Simulation summary

compound, case, theory, remark, result
MoOCl4 on trimethylsilylated α-cristobalite SiO2(101) (2.4 OSiMe3 and 2.4 OH per nm²), "coverage 0.61 per nm², intact", HSE06-D3//r2SCAN+rVV10, not checked against measurements; one of several forms of this termination, Ead (negative values indicate attraction to the surface) -0.68 eV
gas-phase reaction Cu(acac)2 + H2 → CuH(acac) + Hacac, acac: acetylacetonato, transition-state theory on ωB97M(2)//PBE0-D3(BJ), not checked against measurements; the saddle lies below the separated products; oxidative addition wasn't searched, log10 of the reaction frequency per molecule (s⁻¹) in 100 Pa of co-reactant at 200 °C -9.9; log10 of the reaction frequency per molecule (s⁻¹) in 100 Pa of co-reactant at 300 °C -7.4; log10 of the reaction frequency per molecule (s⁻¹) in 100 Pa of co-reactant at 400 °C -5.6
the reaction MoOCl4* + Si* → MoOCl3* + SiCl* on Si-terminated tetragonal MoSi2(112), -, harmonic transition-state theory on r2SCAN+rVV10//rev-vdW-DF2, the same calculation in rev-vdW-DF2 missed its lab check on barriers; the surface itself rearranges, "log10 k_fwd (s⁻¹ per site, unit coverages) at 200 °C 5.1; log10 k_fwd (s⁻¹ per site, unit coverages) at 300 °C 6.4; log10 k_fwd (s⁻¹ per site, unit coverages) at 400 °C 7.3; log10 of the site-normalized backward rate constant in s⁻¹ at unit coverages, 300 °C -1.5"
Cl_O defect in a-In-Ga-Zn-O with a cation ratio of In:Ga:Zn = 1:3:6, "at an O site originally bonded to Ga at 1.82 Å, Ga at 1.83 Å, Zn at 1.98 Å, Fermi level at the conduction band minimum, against ½Cl2 and ½O2", HISS, a learned potential made the glass; not checked against measurements; one site in one model, defect formation energy E^f[X^q] for q = +1 3.56 eV
the reaction PF* → F* + P* on Si-terminated PtSi(011) (axes b < a < c), -, RPBE//rev-vdW-DF2, -, "forward barrier Ea,fwd, referenced to the adsorbed reactant 0.37 eV"
"In-Ga-Zn oxide (amorphous, 1:1:2 metal atomic ratio)", "O atom (neighbours Zn at 1.88 Å (which has 3 O), Zn at 1.95 Å (4 O), In at 2.17 Å (6 O); H at 2.28 Å; 2.28 Å from the defect) with the most spin in its sphere at interstitial H (charge 0; as H on metal; nearest metals Zn at 1.7 Å, Zn at 2.0 Å, Ga at 2.6 Å, Ga at 3.3 Å and In at 3.3 Å)", LAK on r2SCAN geometries, a learned potential made the glass; the structure isn't a minimum in HSE06; this form is never the stable one in HSE06, local s spin magnetization inside the PAW sphere 0.006 electrons; α minus β p-electron population in the atom's PAW sphere 0.278 electrons
clean Cu(111) surface, "C atom (bonded to O and 2 C; one of 2 alike) of intact adsorbed acetylacetone (enol), coverage 1.14 per nm²", r2SCAN on r2SCAN+rVV10 geometries, -, "ground-state partial charge on C from Bader analysis 0.77 e; QTAIM charge of C in the presence of the core hole, including the hole's charge -0.41 e; increase in the adsorbate's Bader electron population with the core hole (an overestimate of the charge transfer) 1.01; CLS_max − CLS_min for C 1s over like atoms (initial state) 0.07 eV"
LaF3(0001) slab, "reaction La* + NMe3(g) → La(NMe3)* at a top La atom (originally bonded to 9 F), 1.33 nm² cell", HSE06-D3(BJ)//r2SCAN+rVV10, not checked against measurements, reaction energy ΔE for taking up the ligand -1.00 eV
bare Mo(110), "ordered monolayer of the thiol C4H10S (R-SH → RS* + ½ H2, R = butyl), 3.58 molecules per nm², 1 per cell", BEEF-vdW on rev-vdW-DF2 geometries, this kind of calculation missed its lab check; such changes were mostly too negative, coating-induced work function change -1.41 eV
fragmentation Si3H8(a) → SiH3SiH2(a) + SiH3(a) on (210)-oriented TiSi with silicon termination (axis convention b < c < a), -, harmonic transition-state theory on optB88-vdW//rev-vdW-DF2, the same calculation in rev-vdW-DF2 missed its lab check on barriers; it probably has a faster way to split, "log10 of the site-normalized backward rate constant in s⁻¹ at unit coverages, 300 °C 6.2; log10 γ at 300 °C, γ = reaction probability per gas-surface collision 0.0"
decomposition of adsorbed CNH2 to adsorbed NH2 and adsorbed atomic carbon on Al-terminated RuAl(100), -, rev-vdW-DF2, this method missed its lab check, "forward barrier Ea,fwd, referenced to the adsorbed reactant 0.65 eV"
oxygen atom transfer between OsO4 and CO to give OsO3 and CO2 in the gas phase, -, PBE0-D3(BJ)//ωB97X-D3(BJ), the same calculation in ωB97M-V missed its lab check on activation energies; spin-contaminated, "Δ‡H at 298 K (singlet PES, referenced to separated reactants) 138.4 kJ/mol"
wurtzite AlN containing 8.33 at.% boron relative to total cations, "(0001) film at 0% biaxial strain, one quasi-random Al44B4N48 cell", DFT-PBEsol, the same calculation in r2SCAN+rVV10 missed its lab check, k_t² 6.5 %
S substituting for Co at the coincidence interface of Si-terminated CoSi2(111) with Ti(0001), "one solute atom per 0.86 nm², matched at 7:12 surface cells, rotated by 10.9°, Ti strained by -2.2% and -2.2%", DFT-PBEsol, "the same calculation in r2SCAN missed its lab check; an idealized interface, with no sites tried inside the Ti; the partner has distorted; the fracture surfaces are metastable; a lower, rearranged form isn't counted; the interface was relaxed in a higher electronic state; the conductor would break within itself first", "Rice-Wang strengthening energy per solute atom (positive = strengthening, negative = embrittling), solute remaining on the CoSi2 surface -1.90 eV"
gaseous Ir(C5Me5)(cod), "name: (1,5-cyclooctadiene)(pentamethylcyclopentadienyl)iridium", ωB97M-V//ωB97X-D3(BJ), -, C 2p character of the vertically ionized orbital 74 %; Ir 5d character of the vertically ionized orbital 13 %; H 1s character of the vertically ionized orbital 9 %; rms radius of the hole orbital for vertical ionization 2.4 Å
the gas-phase ion-pair formation e⁻ + InH2(NHMe) → InH2⁻ + NHMe⁺ (rearranged) + e⁻, -, r2SCAN-D4//ωB97X-D3(BJ), not checked against measurements, thermochemical threshold at 0 K 7.61 eV